DFT results

formula & symmetry & method & result \\
\hline
lithium cerium yttrium telluride (Li3CeY2Te6) & C2/m & r²SCAN+rVV10 & DOS effective mass md* of the conduction band 0.80 m_e; conduction band effective density of states Nc at 300 K 1.8e+19 per cm³; CB1–CB2 separation within the CBM spin channel 0.15 eV; separation between Ec↑ and Ec↓ 0.06 eV; mdh* 21 m_e; effective density of states at the valence band edge at 300 K 2.5e+21 per cm³ \\
ScGeSbO6 & P4_2nm & r²SCAN & DOS effective mass md* of the conduction band 0.38 m_e; conduction band effective density of states Nc at 300 K 5.8e+18 per cm³; splitting between the lowest and second-lowest conduction bands 1.04 eV; effective mass of holes 1.8 m_e; mdh* 1.7 m_e; effective density of states at the valence band edge at 300 K 5.8e+19 per cm³ \\
Mg3HgPo4 & P-43m & r²SCAN+rVV10 & DOS effective mass md* of the conduction band 0.062 m_e; conduction band effective density of states Nc at 300 K 3.9e+17 per cm³; splitting between the lowest and second-lowest conduction bands 1.78 eV; effective mass of holes 0.74 m_e; mdh* 2.5 m_e; effective density of states at the valence band edge at 300 K 1e+20 per cm³ \\
intermetallic Rb2PbSnBi2 & P3m1 & r²SCAN+rVV10 & DOS effective mass md* of the conduction band 0.59 m_e; conduction band effective density of states Nc at 300 K 1.1e+19 per cm³; splitting between the lowest and second-lowest conduction bands 0.19 eV; effective mass of holes 0.24 m_e; mdh* 0.82 m_e; effective density of states at the valence band edge at 300 K 1.9e+19 per cm³ \\
C16H21AlClN & P-1 & r²SCAN+rVV10 & DOS effective mass md* of the conduction band 4.6 m_e; conduction band effective density of states Nc at 300 K 2.5e+20 per cm³; splitting between the lowest and second-lowest conduction bands 0.01 eV; effective mass of holes 6.2 m_e; mdh* 4.6 m_e; effective density of states at the valence band edge at 300 K 2.5e+20 per cm³ \\
Rb2SiBr6 & Fm-3m & r²SCAN+rVV10 & DOS effective mass md* of the conduction band 0.40 m_e; conduction band effective density of states Nc at 300 K 6.4e+18 per cm³; splitting between the lowest and second-lowest conduction bands 3.59 eV; effective mass of holes 1.5 m_e; mdh* 5.6 m_e; effective density of states at the valence band edge at 300 K 3.4e+20 per cm³ \\
Co(BF4)2 & C2/c & r²SCAN+U+rVV10 & DOS effective mass md* of the conduction band 31 m_e; conduction band effective density of states Nc at 300 K 4.3e+21 per cm³; CB1–CB2 separation within the CBM spin channel 0.00 eV; separation between Ec↑ and Ec↓ 2.16 eV; effective mass of holes 41 m_e; mdh* 19 m_e \\
Sn2(OH)2Cl6·5H2O & C2/c & r²SCAN+rVV10 & DOS effective mass md* of the conduction band 0.76 m_e; conduction band effective density of states Nc at 300 K 1.7e+19 per cm³; splitting between the lowest and second-lowest conduction bands 0.07 eV; effective mass of holes 8.1 m_e; mdh* 11 m_e; effective density of states at the valence band edge at 300 K 9e+20 per cm³ \\
Na3Tl3FeBr8 & C2/m & r²SCAN+U+rVV10 & DOS effective mass md* of the conduction band 11 m_e; conduction band effective density of states Nc at 300 K 8.9e+20 per cm³; CB1–CB2 separation within the CBM spin channel 0.12 eV; effective mass of holes 1.2 m_e; mdh* 1.4 m_e; effective density of states at the valence band edge at 300 K 4.4e+19 per cm³ \\
cadmium indium bromide (CdInBr3) & Pnma & r²SCAN+rVV10 & DOS effective mass md* of the conduction band 1.7 m_e; conduction band effective density of states Nc at 300 K 5.7e+19 per cm³; splitting between the lowest and second-lowest conduction bands 0.00 eV; effective mass of holes 1.3 m_e; mdh* 2.3 m_e; effective density of states at the valence band edge at 300 K 8.5e+19 per cm³ \\
TlMnFe2Cl8 & P1 & r²SCAN+U+rVV10 & DOS effective mass md* of the conduction band 9.2 m_e; conduction band effective density of states Nc at 300 K 7e+20 per cm³; CB1–CB2 separation within the CBM spin channel 0.06 eV; separation between Ec↑ and Ec↓ 2.71 eV; effective mass of holes 12 m_e; mdh* 6.9 m_e \\
PbAcCuS3 & P21/m & r²SCAN+rVV10 & DOS effective mass md* of the conduction band 1.5 m_e; conduction band effective density of states Nc at 300 K 4.8e+19 per cm³; splitting between the lowest and second-lowest conduction bands 0.16 eV; effective mass of holes 3.0 m_e; mdh* 3.2 m_e; effective density of states at the valence band edge at 300 K 1.5e+20 per cm³ \\
LiNiPO4 & Pnma & r²SCAN+U & DOS effective mass md* of the conduction band 11 m_e; conduction band effective density of states Nc at 300 K 9.8e+20 per cm³; CB1–CB2 separation within the CBM spin channel 0.00 eV; effective mass of holes 6.2 m_e; mdh* 12 m_e; effective density of states at the valence band edge at 300 K 1e+21 per cm³ \\
LaRuO4F & C2/m & r²SCAN & DOS effective mass md* of the conduction band 11 m_e; conduction band effective density of states Nc at 300 K 9.3e+20 per cm³; CB1–CB2 separation within the CBM spin channel 0.00 eV; effective mass of holes 7.2 m_e; mdh* 7.2 m_e; effective density of states at the valence band edge at 300 K 4.8e+20 per cm³ \\
SnP2O7 & P-1 & r²SCAN & DOS effective mass md* of the conduction band 0.67 m_e; conduction band effective density of states Nc at 300 K 1.4e+19 per cm³; splitting between the lowest and second-lowest conduction bands 0.75 eV; effective mass of holes 8.3 m_e; mdh* 8.0 m_e; effective density of states at the valence band edge at 300 K 5.7e+20 per cm³ \\
NpTa3O10 & Fddd & r²SCAN & DOS effective mass md* of the conduction band 21 m_e; conduction band effective density of states Nc at 300 K 2.4e+21 per cm³; CB1–CB2 separation within the CBM spin channel 0.00 eV; mdh* 33 m_e; effective density of states at the valence band edge at 300 K 4.8e+21 per cm³; VB1–VB2 splitting in the spin channel of the VBM 0.00 eV \\
CaZn2(O2)(PO4)2 & C2/c & r²SCAN & DOS effective mass md* of the conduction band 29 m_e; conduction band effective density of states Nc at 300 K 3.9e+21 per cm³; CB1–CB2 separation within the CBM spin channel 0.20 eV; effective mass of holes 12 m_e; mdh* 18 m_e; effective density of states at the valence band edge at 300 K 2e+21 per cm³ \\
calcium iron nitride (CaFe3N3) & P2_1/m & r²SCAN & DOS effective mass md* of the conduction band 8.3 m_e; conduction band effective density of states Nc at 300 K 6e+20 per cm³; CB1–CB2 separation within the CBM spin channel 0.05 eV; effective mass of holes 1.9 m_e; mdh* 4.0 m_e; effective density of states at the valence band edge at 300 K 2e+20 per cm³ \\
Ho2HfS5 & Pnma & r²SCAN & DOS effective mass md* of the conduction band 0.74 m_e; conduction band effective density of states Nc at 300 K 1.6e+19 per cm³; splitting between the lowest and second-lowest conduction bands 0.37 eV; effective mass of holes 0.73 m_e; mdh* 0.70 m_e; effective density of states at the valence band edge at 300 K 1.5e+19 per cm³ \\
C15H11NO & P-1 & r²SCAN+rVV10 & DOS effective mass md* of the conduction band 4.7 m_e; conduction band effective density of states Nc at 300 K 2.5e+20 per cm³; splitting between the lowest and second-lowest conduction bands 0.02 eV; effective mass of holes 5.7 m_e; mdh* 5.2 m_e; effective density of states at the valence band edge at 300 K 3e+20 per cm³ \\
chromium zirconium tin oxide (CrZrSnO6) & P4_2nm & r²SCAN+U & DOS effective mass md* of the conduction band 12 m_e; conduction band effective density of states Nc at 300 K 1e+21 per cm³; CB1–CB2 separation within the CBM spin channel 0.00 eV; effective mass of holes 5.9 m_e; mdh* 3.9 m_e; effective density of states at the valence band edge at 300 K 1.9e+20 per cm³ \\
Ra2Ag5CmS6 & C2/m & r²SCAN & DOS effective mass md* of the conduction band 0.34 m_e; conduction band effective density of states Nc at 300 K 5e+18 per cm³; CB1–CB2 separation within the CBM spin channel 0.46 eV; effective mass of holes 1.0 m_e; mdh* 1.1 m_e; effective density of states at the valence band edge at 300 K 2.9e+19 per cm³ \\
CuCoAs2O7 & P1 & r²SCAN+U & DOS effective mass md* of the conduction band 9.4 m_e; conduction band effective density of states Nc at 300 K 7.2e+20 per cm³; CB1–CB2 separation within the CBM spin channel 2.12 eV; effective mass of holes 9.9 m_e; mdh* 7.2 m_e; effective density of states at the valence band edge at 300 K 4.9e+20 per cm³ \\
Cs2UAs2S6 & C2/m & r²SCAN+rVV10 & DOS effective mass md* of the conduction band 31 m_e; conduction band effective density of states Nc at 300 K 4.4e+21 per cm³; splitting between the lowest and second-lowest conduction bands 0.00 eV; effective mass of holes 1.6 m_e; mdh* 3.5 m_e; effective density of states at the valence band edge at 300 K 1.6e+20 per cm³ \\